Calculated properties

According to HISS, nitrogen substituting for oxygen in amorphous InGaZnO4 with a low density of 5.24 g/cm³ (O site originally coordinated by two Zn (1.99, 2.00 Å) and two In (2.05, 2.16 Å), Fermi level at the CBM, relative to ½N2 and ½O2) (remark: a learned potential made the glass; not checked against measurements, and a related check on crystals missed; a single hole may be bound too weakly; one site in one model) has a formation energy (charge 0) of 5.08 eV.
At the rev-vdW-DF2 level, HCO on the Sc/Si-terminated ScSi(010) surface (c < a < b setting) (remark: this method missed its lab check; the program warned about an electronic state) shows a formation energy (against CH4(g), H2O(g) and H2(g)) of 0.66 eV.
According to r²SCAN+rVV10//rev-vdW-DF2, AlHBr adsorbed on Al-terminated Al3Ti(110) (remark: the same calculation in rev-vdW-DF2 missed its lab check) has a formation energy (against Al(s) and HBr(g)) of -2.06 eV.
At the RPBE//rev-vdW-DF2 level, adsorbed cyclo-CCCH2CH2CH(O)CCHCH2 on the (211) surface of iridium (remark: the same calculation in rev-vdW-DF2 missed its lab check) shows a formation energy (against H2O(g), CH4(g) and H2(g)) of 10.40 eV.
According to r²SCAN+rVV10//rev-vdW-DF2, Si(CH3)(OH)/Ru(0001) (remark: the same calculation in rev-vdW-DF2 missed its lab check) has a formation energy (against CH4(g), SiH4(g), H2O(g) and H2(g)) of -2.50 eV.
According to RPBE//rev-vdW-DF2, atomic H adsorbed on Al/Ni-terminated NiAl(110) precovered with 4.3 CN per nm² (0.94 nm² cell) (remark: the same calculation in rev-vdW-DF2 missed its lab check on clean surfaces; the search may have missed a lower arrangement of the layer) has a formation energy (against H2(g)) of -0.10 eV and a change in adsorption energy from the clean surface (positive if weaker) of 0.07 eV.
At the HSE06 (relaxed in HSE06) level, interstitial O in amorphous In-Ga-Zn-O with an In:Ga:Zn atomic ratio of 1:1:2 (at a site where it rests at charge 0 as a peroxide ion, with O bonded to Ga at 1.97 Å, Ga at 2.05 Å, and O bonded to Ga at 1.92 Å, Zn at 1.95 Å, Fermi level at the conduction band minimum, against ½O2) (remark: a learned potential made the glass; not checked against measurements, and a related check on crystals missed; one site in one model; includes a lasting rearrangement of the glass) shows a formation energy (charge -1) of 0.42 eV and a formation energy (charge -2) of -0.78 eV.
According to rev-vdW-DF2, cyclo[CH2CH2CHCHCH] adsorbed on Si-terminated C49-TiSi2(021) (axes a < c < b) (remark: this method missed its lab check) has a formation energy (against CH4(g) and H2(g)) of 4.32 eV.
At the r²SCAN+rVV10//rev-vdW-DF2 level, NH2 adsorbed on the Al-terminated (110) surface of γ-TiAl (remark: the same calculation in rev-vdW-DF2 missed its lab check; the slab's lower magnetic state isn't used) shows a formation energy (against NH3(g) and H2(g)) of -1.05 eV.
According to RPBE//rev-vdW-DF2, Si(CH3)2(N(CH3)2) on the (110) surface of molybdenum (remark: the same calculation in rev-vdW-DF2 missed its lab check) has a formation energy (against CH4(g), NH3(g), SiH4(g) and H2(g)) of 2.19 eV.
At the optB88-vdW//rev-vdW-DF2 level, atomic Si adsorbed on Si-terminated CoSi2(111) precovered with 16.1 Si per nm² (simulation cell of 1.49 nm² in the surface plane) (remark: the same calculation in rev-vdW-DF2 missed its lab check on clean surfaces) shows a formation energy (against SiH4(g) and H2(g)) of 0.39 eV.
At the RPBE//rev-vdW-DF2 level, adsorbed CH2 on Si-terminated NbSi2(10-12) (remark: the same calculation in rev-vdW-DF2 missed its lab check) shows a formation energy (against CH4(g) and H2(g)) of 0.91 eV.